{"compound": "Hf2RhIr", "space_group": "Pmmn, orthorhombic", "method": "r2SCAN", "bare plasma frequency ω_pl [eV]": 4.69, "RMS Fermi velocity [×10⁵ m/s]": 4.69, "λ × ρ_0 [×10⁻¹⁶ Ω m²]": 11.1, "ω_p,min [eV]": 3.90, "highest plasma frequency ω_p in any direction [eV]": 5.09, "ρ × λ (best axis) [×10⁻¹⁶ Ω m²]": 9.72}
{"compound": "Zr2Ni2As3", "space_group": "C2/m, monoclinic", "method": "r2SCAN", "volume per atom [Å³ per atom]": 16.7}
{"compound": "ScPd12Bi3", "space_group": "P4/mmm, tetragonal", "method": "r2SCAN", "volume per atom [Å³ per atom]": 16.8}
{"compound": "Ru2VGe", "space_group": "P4/mmm, tetragonal", "method": "r2SCAN", "unscreened Drude plasma energy [eV]": 2.06, "lowest bare plasma energy over all polarisations [eV]": 1.90, "lowest plasmon energy [eV]": 19.59, "solar absorptance α_s (opaque) [%]": 43, "visible light transmittance of a 10 nm film [%]": 11, "bandwidth of hyperbolic dispersion [eV]": 0.00}
{"compound": "Sr2Cu4AgAs3", "space_group": "P-4m2, tetragonal", "method": "r2SCAN", "400–700 nm absorption cross section per volume of a sphere in water in the small-particle limit [μm²/μm³]": 15, "700–1350 nm absorption cross section per volume of a sphere in water in the small-particle limit [μm²/μm³]": 7.2}
{"compound": "Li2LaYSe4", "space_group": "P2/m, monoclinic", "method": "r2SCAN", "m_e* (9° from [001]) [mₑ]": 0.46, "m_e*[010] [mₑ]": 0.55, "electron effective mass at 9° from the normal to the bc plane [mₑ]": 0.64}
{"compound": "Mg2InSb2", "space_group": "P-3m1, trigonal", "method": "r2SCAN+rVV10", "R at λ = 450 nm [%]": 56, "R at λ = 550 nm [%]": 49, "R at λ = 633 nm [%]": 40, "R at λ = 650 nm [%]": 39}
{"compound": "YCo3Al2", "space_group": "P6/mmm", "method": "r2SCAN", "minimum Co–Co interatomic distance [angstrom]": 2.41, "d_NN(Co–Al) [angstrom]": 2.46, "d_NN(Y–Co) [angstrom]": 2.84}
{"compound": "V6MnRh", "space_group": "Amm2, orthorhombic", "method": "r2SCAN", "K_0 [GPa]": 156}
{"compound": "Ag4SF", "space_group": "P-1, triclinic", "method": "r2SCAN", "rigidity modulus [GPa]": 13.1, "Young modulus [GPa]": 36.9, "Poisson's ratio ν": 0.41, "crystal density [g cm⁻³]": 7.85, "K [GPa]": 62.6, "Ranganathan–Ostoja-Starzewski anisotropy index": 2.1}
{"compound": "K2Mg2Si2O7", "space_group": "P-31m", "method": "r2SCAN", "ab-plane hole mass [mₑ]": 4.3, "hole effective mass along the c axis [mₑ]": 2.6}
{"compound": "US2Cl2", "space_group": "C2/m, monoclinic", "method": "r2SCAN+rVV10", "hole effective mass at 6° from the a axis [mₑ]": 39}
{"compound": "NaTlF4", "space_group": "P3121, trigonal", "method": "r2SCAN shifted to the HSE06 gap", "n(0)": 1.60, "electronic dielectric constant": 2.56, "n(589 nm)": 1.62, "optical birefringence (λ → ∞)": 0.028, "optical anisotropy Δn (589 nm)": 0.030, "Abbe number V_d": 34}
{"compound": "Lu15YO24", "space_group": "C2, monoclinic", "method": "r2SCAN+SOC", "magnitude of the valence-band spin splitting [meV]": 0.00, "spin splitting Δ_CB [meV]": 0.00}
{"compound": "SrLaTiO4", "space_group": "Aem2, orthorhombic", "method": "r2SCAN+U", "band-gap shift per unit pressure [meV/GPa]": -35.7, "theoretical dE_g/d ln V [eV]": 4.84, "theoretical volume deformation potential of the minimum direct band gap [eV]": 4.44, "d ln μ/d ln V of the magnetic moment μ": 0.05, "K [GPa]": 136}
{"compound": "Hf2CuSb3", "space_group": "P-4m2, tetragonal", "method": "r2SCAN", "bandwidth of hyperbolic dispersion [eV]": 0.00, "average interband dielectric loss factor ε″ over the 800–2500 nm band": 25}